First-principles data

Within DFT (PBEsol), InNiPd₂ (space group P4/mmm, No. 123) is found to have an elastic stiffness coefficient c12 of 138.9 GPa, an elastic stiffness coefficient c13 of 155.5 GPa, an elastic stiffness coefficient c33 of 212.7 GPa, an elastic stiffness coefficient c44 of 86.90 GPa, a maximum local spin moment of 0.417 μ_B and a ν (Hill average) of 0.349.
CoRu₂Mn (space group I4/mmm, No. 139) was studied in DFT (PBEsol) (remark: not the ground state), where its elastic stiffness coefficient c12 equals 203.0 GPa, its elastic stiffness coefficient c13 equals 210.5 GPa, its elastic stiffness coefficient c33 equals 401.9 GPa, its elastic stiffness coefficient c44 equals 232.8 GPa, its maximum local spin moment equals 1.313 μ_B and its ν (Hill average) equals 0.246.
Within DFT (r2SCAN), AlCuCoRu (space group P4mm, No. 99) is found to have an elastic stiffness coefficient c12 of 181.3 GPa, an elastic stiffness coefficient c13 of 166.2 GPa, an elastic stiffness coefficient c33 of 252.6 GPa, an elastic stiffness coefficient c44 of 146.0 GPa, a maximum local spin moment of 1.405 μ_B and a ν (Hill average) of 0.316.
InFe₂Mn (space group P4/mmm, No. 123) was studied in DFT (LDA), where its elastic stiffness coefficient c12 equals 164.1 GPa, its elastic stiffness coefficient c13 equals 141.3 GPa, its elastic stiffness coefficient c33 equals 177.8 GPa, its elastic stiffness coefficient c44 equals 129.4 GPa, its maximum local spin moment equals 2.257 μ_B and its MAE per atom (> 0 for easy axis) equals 0.020 meV/atom.
Within GAM, ZnPtCoTi (space group F-43m, No. 216) (with the lattice vectors of TiCoNiZn) is found to have an elastic stiffness coefficient c12 of 215.7 GPa, an elastic stiffness coefficient c44 of 153.8 GPa, a maximum local spin moment of 1.050 μ_B, a ν (Hill average) of 0.330, an aggregate compressional wave velocity V_P of 5.534 km s⁻¹ and a shear sound speed (polycrystalline) of 2.787 km s⁻¹.
Within DFT (r2SCAN), titanium mononitride (space group P-6m2, No. 187) (with the lattice vectors of MoN) is found to have an elastic stiffness coefficient c12 of 149.4 GPa, an elastic stiffness coefficient c13 of 20.49 GPa, an elastic stiffness coefficient c33 of 692.5 GPa, an elastic stiffness coefficient c44 of 103.3 GPa, a maximum local spin moment of 0.719 μ_B and a ν (Hill average) of 0.214. Experimentally, unstrained TiN (Fm-3m) has a Poisson's ratio of 0.22 (ceramic).
Within DFT (r2SCAN), InCo (space group Pm-3m, No. 221) is found to have an elastic stiffness coefficient c12 of 96.33 GPa, an elastic stiffness coefficient c44 of 85.57 GPa, a maximum local spin moment of 0.930 μ_B, a ν (Hill average) of 0.277, an aggregate compressional wave velocity V_P of 4.721 km s⁻¹ and a shear sound speed (polycrystalline) of 2.620 km s⁻¹.
Within DFT (LDA), Ni₂CoGe (space group P4/mmm, No. 123) is found to have an elastic stiffness coefficient c12 of 205.7 GPa, an elastic stiffness coefficient c13 of 180.3 GPa, an elastic stiffness coefficient c33 of 359.7 GPa, an elastic stiffness coefficient c44 of 135.8 GPa, a maximum local spin moment of 0.392 μ_B and a MAE per atom (> 0 for easy axis) of 0.028 meV/atom.
Within DFT (PBEsol), ZrRuCoGe (space group F-43m) is found to have an elastic stiffness coefficient c12 of 179.6 GPa, an elastic stiffness coefficient c44 of 69.85 GPa, a maximum local spin moment of 0.818 μ_B, a ν (Hill average) of 0.377, an aggregate compressional wave velocity V_P of 5.459 km s⁻¹ and a shear sound speed (polycrystalline) of 2.430 km s⁻¹.
Within DFT (r2SCAN), Ni₂RhFe (space group P4/mmm, No. 123) is found to have an elastic stiffness coefficient c12 of 200.6 GPa, an elastic stiffness coefficient c13 of 166.1 GPa, an elastic stiffness coefficient c33 of 309.6 GPa, an elastic stiffness coefficient c44 of 137.9 GPa, a maximum local spin moment of 3.236 μ_B and a ν (Hill average) of 0.300.
ZrFePd2 (space group I4/mmm) was studied in DFT (PBEsol), where its elastic stiffness coefficient c12 equals 163.6 GPa, its elastic stiffness coefficient c13 equals 134.7 GPa, its elastic stiffness coefficient c33 equals 286.8 GPa, its elastic stiffness coefficient c44 equals 92.93 GPa, its maximum local spin moment equals 2.502 μ_B and its ν (Hill average) equals 0.322.
Within r2SCAN+rVV10, MnSeTe (space group P3m1, No. 156) is found to have an elastic stiffness coefficient c12 of 26.98 GPa, an elastic stiffness coefficient c13 of 27.09 GPa, an elastic stiffness coefficient c33 of 34.54 GPa, an elastic stiffness coefficient c44 of 10.47 GPa, a maximum local spin moment of 3.597 μ_B and a ν (Hill average) of 0.320.